Relaxed structures from a DFT study of Fe on Si's site at the 90° Shockley partial in Si (Fd-3m)

They can include metastable forms and reference structures, such as a clean host or a free molecule. Learned potentials proposed many of the starting structures, and made any amorphous part.

The defect in the dipole's cell (FeSi575, net moment 4 μB), relaxed in r2SCAN:
576
Lattice="18.8433 -18.9121 -0.0004 21.0148 18.9121 -0.0003 0 0 15.3992" pbc="T T T"
Si 23.082 -12.994 0.046
Si 18.672 -12.201 0.044
Si 25.255 -12.159 0.034
Si 11.933 -9.847 0.038
Si 18.64 -9.841 -0.001
Si 14.171 -9.046 0.004
Si 30.721 5.797 0.049
Si 26.258 9.051 0.009
Si 21.786 9.832 0.018
Si 28.496 9.855 0.039
Si 15.163 12.171 0.032
Si 17.335 13.007 0.043
Si 21.006 -16.156 0.111
Si 16.555 -15.348 0.101
Si 16.457 -12.988 0.054
Si 7.469 -6.659 0.064
Si 9.701 -5.789 0.055
Si 9.692 -3.373 0.074
Si 31.774 -2.885 0.127
Si 5.062 -2.754 0.12
Si 35.359 2.759 0.115
Si 8.646 2.895 0.128
Si 30.73 3.382 0.069
Si 4.339 3.564 0.107
Si 32.951 6.666 0.056
Si 21.751 12.193 0.071
Si 23.963 12.989 0.067
Si 23.866 15.349 0.108
Si 17.237 15.358 0.105
Si 19.417 16.155 0.12
Si 37.943 -0.397 0.208
Si 2.478 0.397 0.207
Si 4.736 -0.398 0.269
Si 35.686 0.402 0.268
Si 31.333 -0.607 0.534
Si 9.087 0.616 0.537
Si 29.062 -0.618 1.419
Si 11.359 0.627 1.422
Si 15.744 -0.394 1.684
Si 22.416 -0.383 1.743
Si 18.006 0.396 1.743
Si 24.679 0.405 1.682
Si 26.369 -5.924 1.836
Si 26.432 -3.585 1.795
Si 13.148 -3.472 1.823
Si 19.901 -3.538 1.82
Si 28.646 -2.899 1.779
Si 15.449 -2.74 1.814
Si 22.137 -2.732 1.807
Si 18.286 2.744 1.804
Si 24.976 2.75 1.809
Si 11.776 2.909 1.78
Si 20.521 3.549 1.813
Si 27.277 3.482 1.819
Si 13.99 3.596 1.794
Si 14.051 5.934 1.833
Si 20.634 5.907 1.85
Si 22.88 6.656 1.84
Si 15.296 -9.836 1.933
Si 21.947 -9.844 1.916
Si 28.518 -9.798 1.858
Si 17.528 -9.053 1.918
Si 24.143 -9.037 1.903
Si 30.735 -6.787 1.854
Si 17.56 -6.689 1.874
Si 24.164 -6.693 1.859
Si 13.085 -5.853 1.881
Si 19.793 -5.898 1.862
Si 27.343 5.862 1.877
Si 16.256 6.705 1.852
Si 9.685 6.797 1.854
Si 16.25 9.048 1.883
Si 22.9 8.994 1.919
Si 11.902 9.809 1.857
Si 25.117 9.826 1.941
Si 18.437 9.86 1.882
Si 17.694 -16.142 2.034
Si 19.891 -15.35 2.026
Si 13.093 -13.015 1.987
Si 19.786 -12.994 1.975
Si 15.319 -12.207 1.973
Si 21.984 -12.199 1.964
Si 10.818 -9.024 1.964
Si 10.827 -6.619 1.966
Si 32.913 -5.98 1.964
Si 6.304 -5.898 1.996
Si 32.855 -3.648 2.04
Si 6.238 -3.524 2.031
Si 34.983 -2.755 2.041
Si 8.46 -2.654 2.036
Si 31.959 2.66 2.031
Si 5.437 2.764 2.043
Si 34.181 3.525 2.025
Si 7.566 3.658 2.041
Si 7.507 5.99 1.965
Si 29.6 6.629 1.962
Si 29.615 9.034 1.964
Si 18.428 12.212 1.962
Si 25.089 12.198 1.987
Si 20.635 12.976 2.008
Si 20.529 15.345 2.04
Si 22.726 16.139 2.041
Si 1.405 -0.409 2.125
Si 39.014 0.409 2.124
Si 34.617 -0.409 2.216
Si 5.802 0.415 2.219
Si 8.083 -0.315 2.396
Si 32.337 0.323 2.394
Si 12.375 -0.303 3.416
Si 28.049 0.315 3.414
Si 25.755 -0.395 3.582
Si 14.669 0.408 3.584
Si 29.649 -3.746 3.73
Si 16.553 -3.536 3.745
Si 23.203 -3.527 3.736
Si 18.814 -2.747 3.74
Si 25.425 -2.738 3.712
Si 12.024 -2.645 3.74
Si 19.084 -0.396 3.675
Si 21.34 0.414 3.673
Si 28.401 2.656 3.737
Si 15.001 2.753 3.71
Si 21.611 2.766 3.736
Si 17.223 3.547 3.73
Si 23.875 3.549 3.741
Si 10.773 3.758 3.731
Si 18.639 -9.84 3.848
Si 25.225 -9.825 3.832
Si 20.854 -9.047 3.835
Si 27.421 -9.049 3.786
Si 14.199 -6.665 3.81
Si 20.885 -6.688 3.792
Si 27.424 -6.729 3.765
Si 29.643 -6.051 3.767
Si 16.453 -5.899 3.794
Si 23.099 -5.885 3.779
Si 17.333 5.907 3.768
Si 23.977 5.912 3.782
Si 10.78 6.063 3.767
Si 13 6.741 3.763
Si 19.55 6.73 3.77
Si 26.232 6.675 3.807
Si 13 9.061 3.784
Si 19.55 9.097 3.777
Si 15.197 9.839 3.827
Fe 21.798 9.848 3.839
Si 16.456 -12.987 3.904
Si 23.082 -12.993 3.895
Si 18.672 -12.201 3.893
Si 25.255 -12.16 3.884
Si 11.933 -9.846 3.888
Si 14.171 -9.046 3.853
Si 7.474 -6.657 3.911
Si 9.705 -5.787 3.903
Si 9.695 -3.371 3.922
Si 30.73 3.382 3.919
Si 30.721 5.798 3.899
Si 32.951 6.667 3.906
Si 26.264 9.055 3.856
Si 28.501 9.856 3.888
Si 15.165 12.172 3.884
Si 17.337 13.007 3.897
Si 23.949 12.965 3.924
Si 21.005 -16.154 3.959
Si 16.555 -15.347 3.951
Si 31.775 -2.885 3.977
Si 5.059 -2.762 3.97
Si 35.358 2.761 3.964
Si 8.648 2.896 3.978
Si 4.338 3.565 3.956
Si 21.708 12.219 3.975
Si 23.857 15.34 3.96
Si 17.237 15.359 3.957
Si 19.415 16.164 3.967
Si 4.731 -0.402 4.119
Si 37.941 -0.39 4.055
Si 2.477 0.399 4.054
Si 35.684 0.405 4.118
Si 31.333 -0.607 4.384
Si 9.09 0.618 4.385
Si 29.063 -0.617 5.269
Si 11.361 0.63 5.271
Si 15.746 -0.391 5.533
Si 24.679 0.407 5.531
Si 26.432 -3.585 5.645
Si 28.647 -2.899 5.629
Si 22.416 -0.382 5.592
Si 18.009 0.404 5.592
Si 11.779 2.912 5.629
Si 13.994 3.6 5.643
Si 28.519 -9.798 5.708
Si 30.736 -6.787 5.704
Si 17.56 -6.689 5.723
Si 24.164 -6.693 5.709
Si 13.086 -5.851 5.731
Si 19.793 -5.898 5.712
Si 26.369 -5.924 5.686
Si 13.15 -3.471 5.673
Si 19.901 -3.538 5.669
Si 15.45 -2.737 5.664
Si 22.137 -2.732 5.657
Si 18.29 2.755 5.652
Si 24.977 2.752 5.66
Si 27.277 3.484 5.67
Si 20.525 3.571 5.659
Si 14.06 5.939 5.681
Si 20.638 5.937 5.693
Si 27.343 5.864 5.728
Si 16.268 6.711 5.7
Si 22.868 6.74 5.694
Si 9.686 6.797 5.704
Si 16.29 9.056 5.744
Si 11.903 9.809 5.707
Si 18.493 9.867 5.742
Si 13.093 -13.013 5.837
Si 19.786 -12.994 5.824
Si 15.32 -12.207 5.823
Si 21.984 -12.199 5.814
Si 15.296 -9.836 5.783
Si 21.947 -9.844 5.765
Si 17.527 -9.052 5.768
Si 10.819 -9.023 5.814
Si 24.143 -9.037 5.752
Si 10.828 -6.618 5.816
Si 32.914 -5.979 5.815
Si 6.323 -5.884 5.844
Si 7.507 5.99 5.815
Si 29.601 6.631 5.813
Si 29.616 9.035 5.816
Si 22.96 9.116 5.77
Si 25.18 9.851 5.806
Si 18.432 12.219 5.819
Si 25.114 12.22 5.837
Si 17.693 -16.141 5.884
Si 19.891 -15.35 5.876
Si 32.855 -3.648 5.89
Si 6.245 -3.513 5.881
Si 34.983 -2.754 5.893
Si 8.466 -2.647 5.884
Si 31.959 2.661 5.881
Si 5.437 2.765 5.89
Si 34.18 3.527 5.875
Si 7.566 3.658 5.89
Si 20.618 13.045 5.871
Si 20.52 15.392 5.901
Si 22.729 16.151 5.892
Si 1.408 -0.399 5.974
Si 39.012 0.41 5.975
Si 34.618 -0.407 6.067
Si 5.802 0.417 6.065
Si 8.085 -0.311 6.245
Si 32.337 0.324 6.244
Si 12.376 -0.302 7.266
Si 28.05 0.316 7.264
Si 25.755 -0.394 7.431
Si 14.67 0.41 7.433
Si 19.084 -0.393 7.523
Si 21.339 0.418 7.52
Si 27.422 -9.05 7.635
Si 20.885 -6.688 7.641
Si 27.424 -6.73 7.615
Si 29.643 -6.051 7.617
Si 16.454 -5.899 7.643
Si 23.099 -5.884 7.629
Si 29.65 -3.747 7.58
Si 16.553 -3.535 7.595
Si 23.203 -3.527 7.585
Si 18.814 -2.746 7.589
Si 25.425 -2.738 7.561
Si 12.026 -2.643 7.59
Si 28.401 2.657 7.587
Si 15.001 2.753 7.56
Si 21.61 2.772 7.581
Si 17.224 3.546 7.581
Si 23.87 3.562 7.583
Si 10.774 3.758 7.58
Si 17.33 5.903 7.621
Si 23.971 5.931 7.624
Si 10.782 6.063 7.616
Si 13.002 6.741 7.612
Si 19.545 6.711 7.629
Si 13.005 9.061 7.632
Si 23.083 -12.993 7.745
Si 18.672 -12.201 7.743
Si 25.255 -12.159 7.734
Si 11.933 -9.846 7.739
Si 18.639 -9.84 7.698
Si 25.225 -9.825 7.682
Si 14.172 -9.046 7.703
Si 20.854 -9.047 7.685
Si 14.199 -6.664 7.66
Si 26.231 6.68 7.656
Si 19.584 9.069 7.664
Si 26.288 9.059 7.724
Si 15.203 9.839 7.676
Si 21.8 9.865 7.688
Si 28.518 9.861 7.749
Si 15.164 12.172 7.736
Si 21.005 -16.152 7.81
Si 16.555 -15.347 7.801
Si 16.457 -12.987 7.754
Si 7.48 -6.653 7.763
Si 9.709 -5.784 7.754
Si 9.697 -3.368 7.773
Si 31.775 -2.885 7.828
Si 5.067 -2.747 7.82
Si 35.357 2.764 7.815
Si 8.648 2.897 7.828
Si 30.73 3.383 7.769
Si 4.339 3.566 7.805
Si 30.721 5.799 7.75
Si 32.952 6.667 7.756
Si 21.753 12.223 7.764
Si 17.335 13.008 7.751
Si 23.971 13.001 7.764
Si 17.237 15.361 7.809
Si 23.87 15.361 7.808
Si 19.408 16.18 7.83
Si 37.938 -0.379 7.912
Si 2.479 0.403 7.905
Si 4.737 -0.392 7.97
Si 35.681 0.409 7.97
Si 31.334 -0.607 8.234
Si 9.089 0.619 8.235
Si 29.063 -0.618 9.118
Si 11.361 0.629 9.121
Si 15.746 -0.392 9.383
Si 22.415 -0.38 9.439
Si 18.008 0.4 9.442
Si 24.677 0.412 9.377
Si 26.369 -5.925 9.534
Si 26.432 -3.587 9.493
Si 13.15 -3.471 9.523
Si 19.901 -3.537 9.518
Si 28.646 -2.899 9.478
Si 15.45 -2.738 9.514
Si 22.137 -2.73 9.505
Si 18.288 2.749 9.503
Si 24.973 2.76 9.504
Si 11.777 2.911 9.479
Si 27.276 3.485 9.519
Si 13.992 3.598 9.493
Si 20.524 3.557 9.513
Si 14.056 5.937 9.532
Si 15.297 -9.836 9.633
Si 21.946 -9.844 9.615
Si 28.521 -9.798 9.557
Si 17.528 -9.052 9.618
Si 24.141 -9.037 9.601
Si 30.736 -6.787 9.555
Si 17.56 -6.689 9.573
Si 24.163 -6.693 9.558
Si 13.087 -5.851 9.581
Si 19.793 -5.897 9.561
Si 20.633 5.917 9.551
Si 27.341 5.864 9.578
Si 16.262 6.707 9.552
Si 22.866 6.709 9.56
Si 9.687 6.798 9.553
Si 16.287 9.051 9.594
Si 22.902 9.072 9.618
Si 11.905 9.809 9.555
Si 25.135 9.85 9.637
Si 18.485 9.857 9.6
Si 17.694 -16.138 9.736
Si 19.892 -15.348 9.727
Si 13.093 -13.013 9.687
Si 19.787 -12.992 9.674
Si 15.32 -12.207 9.673
Si 21.984 -12.198 9.663
Si 10.824 -9.022 9.669
Si 10.83 -6.618 9.667
Si 32.913 -5.98 9.666
Si 6.32 -5.885 9.693
Si 32.854 -3.648 9.741
Si 6.245 -3.513 9.731
Si 34.982 -2.755 9.743
Si 8.466 -2.648 9.735
Si 31.96 2.661 9.731
Si 5.438 2.768 9.741
Si 34.18 3.527 9.726
Si 7.567 3.66 9.74
Si 7.508 5.992 9.665
Si 29.6 6.631 9.663
Si 29.624 9.036 9.673
Si 18.441 12.211 9.664
Si 25.108 12.221 9.682
Si 20.638 13.008 9.694
Si 20.531 15.364 9.738
Si 22.729 16.153 9.74
Si 1.408 -0.399 9.825
Si 39.015 0.415 9.828
Si 34.617 -0.408 9.918
Si 5.804 0.422 9.918
Si 8.085 -0.31 10.095
Si 32.337 0.324 10.094
Si 12.374 -0.303 11.116
Si 28.05 0.314 11.112
Si 25.755 -0.396 11.275
Si 14.669 0.408 11.283
Si 29.648 -3.746 11.43
Si 16.553 -3.536 11.445
Si 23.202 -3.527 11.434
Si 18.814 -2.748 11.439
Si 25.425 -2.739 11.407
Si 12.025 -2.645 11.44
Si 19.084 -0.396 11.373
Si 21.339 0.412 11.372
Si 28.401 2.656 11.435
Si 14.999 2.751 11.41
Si 21.61 2.763 11.433
Si 17.221 3.542 11.432
Si 23.872 3.551 11.438
Si 10.773 3.757 11.43
Si 18.64 -9.84 11.548
Si 25.224 -9.825 11.531
Si 20.854 -9.047 11.535
Si 27.419 -9.049 11.482
Si 14.199 -6.665 11.511
Si 20.885 -6.688 11.491
Si 27.423 -6.729 11.464
Si 29.641 -6.051 11.467
Si 16.454 -5.899 11.494
Si 23.099 -5.884 11.478
Si 17.326 5.899 11.473
Si 23.972 5.915 11.481
Si 10.78 6.063 11.466
Si 12.999 6.74 11.462
Si 19.54 6.703 11.482
Si 26.227 6.678 11.507
Si 13.002 9.061 11.482
Si 19.572 9.061 11.524
Si 15.2 9.836 11.524
Si 16.457 -12.987 11.604
Si 23.083 -12.992 11.595
Si 18.672 -12.201 11.594
Si 25.255 -12.159 11.583
Si 11.937 -9.846 11.591
Si 14.174 -9.046 11.555
Si 7.475 -6.655 11.613
Si 9.706 -5.786 11.604
Si 9.695 -3.37 11.623
Si 30.73 3.382 11.618
Si 30.722 5.798 11.599
Si 32.952 6.667 11.606
Si 26.256 9.058 11.56
Si 21.787 9.852 11.551
Si 28.497 9.859 11.591
Si 15.168 12.17 11.584
Si 21.752 12.211 11.611
Si 17.341 13.003 11.597
Si 23.968 12.997 11.614
Si 21.006 -16.153 11.66
Si 16.555 -15.346 11.652
Si 31.773 -2.884 11.677
Si 5.065 -2.75 11.669
Si 35.359 2.76 11.664
Si 8.647 2.897 11.678
Si 4.339 3.567 11.656
Si 17.24 15.356 11.656
Si 23.868 15.357 11.657
Si 19.417 16.162 11.671
Si 4.737 -0.394 11.819
Si 37.943 -0.393 11.757
Si 2.479 0.402 11.756
Si 35.686 0.405 11.818
Si 31.332 -0.606 12.084
Si 9.089 0.618 12.086
Si 29.062 -0.617 12.969
Si 11.36 0.628 12.971
Si 15.744 -0.394 13.233
Si 24.681 0.399 13.225
Si 26.431 -3.584 13.343
Si 28.646 -2.899 13.328
Si 22.416 -0.385 13.29
Si 18.007 0.397 13.292
Si 24.979 2.741 13.35
Si 11.776 2.91 13.329
Si 13.991 3.596 13.343
Si 28.515 -9.798 13.405
Si 30.735 -6.787 13.402
Si 17.56 -6.689 13.423
Si 24.163 -6.692 13.408
Si 13.084 -5.852 13.431
Si 19.793 -5.898 13.411
Si 26.368 -5.923 13.385
Si 13.148 -3.472 13.373
Si 19.901 -3.539 13.368
Si 15.449 -2.74 13.364
Si 22.137 -2.734 13.356
Si 18.286 2.746 13.353
Si 27.278 3.481 13.367
Si 20.523 3.551 13.363
Si 14.053 5.935 13.382
Si 20.631 5.91 13.403
Si 27.343 5.862 13.425
Si 16.258 6.704 13.403
Si 22.865 6.698 13.414
Si 9.685 6.797 13.403
Si 16.279 9.048 13.445
Si 11.896 9.809 13.4
Si 13.093 -13.015 13.537
Si 19.786 -12.994 13.525
Si 15.32 -12.207 13.523
Si 21.984 -12.199 13.514
Si 15.298 -9.836 13.484
Si 21.947 -9.844 13.465
Si 17.529 -9.053 13.468
Si 10.817 -9.023 13.514
Si 24.143 -9.037 13.452
Si 10.826 -6.619 13.517
Si 32.913 -5.979 13.512
Si 6.315 -5.889 13.543
Si 7.507 5.991 13.515
Si 29.6 6.63 13.511
Si 29.613 9.034 13.514
Si 22.895 9.06 13.473
Si 25.127 9.844 13.491
Si 18.476 9.853 13.455
Si 18.439 12.208 13.516
Si 25.103 12.215 13.533
Si 20.639 12.995 13.548
Si 17.694 -16.143 13.585
Si 19.891 -15.351 13.577
Si 32.855 -3.648 13.588
Si 6.242 -3.517 13.581
Si 34.983 -2.755 13.589
Si 8.463 -2.65 13.585
Si 31.96 2.66 13.58
Si 5.437 2.766 13.591
Si 34.181 3.525 13.575
Si 7.566 3.659 13.59
Si 20.532 15.352 13.587
Si 22.728 16.148 13.59
Si 1.408 -0.404 13.674
Si 39.014 0.408 13.676
Si 34.618 -0.409 13.766
Si 5.803 0.419 13.768
Si 8.084 -0.313 13.945
Si 32.338 0.323 13.944
Si 12.373 -0.305 14.966
Si 28.049 0.315 14.963
Si 25.754 -0.395 15.13
Si 14.668 0.406 15.133
Si 19.083 -0.398 15.224
Si 21.339 0.408 15.222
Si 27.421 -9.049 15.334
Si 20.885 -6.688 15.341
Si 27.423 -6.729 15.314
Si 29.642 -6.051 15.316
Si 16.453 -5.9 15.343
Si 23.099 -5.885 15.329
Si 29.649 -3.746 15.279
Si 16.552 -3.537 15.295
Si 23.202 -3.527 15.285
Si 18.814 -2.749 15.29
Si 25.425 -2.738 15.261
Si 12.023 -2.646 15.29
Si 14.997 2.749 15.26
Si 28.401 2.656 15.286
Si 21.61 2.758 15.283
Si 17.22 3.539 15.282
Si 23.878 3.528 15.279
Si 10.772 3.756 15.28
Si 17.323 5.896 15.322
Si 23.984 5.882 15.315
Si 10.778 6.061 15.316
Si 12.997 6.74 15.312
Si 19.537 6.698 15.332
Si 12.988 9.06 15.327
Si 25.225 -9.825 15.382
Si 20.854 -9.047 15.385
Si 14.199 -6.665 15.36
Si 26.23 6.671 15.354
Si 19.566 9.056 15.376
Si 15.18 9.838 15.365
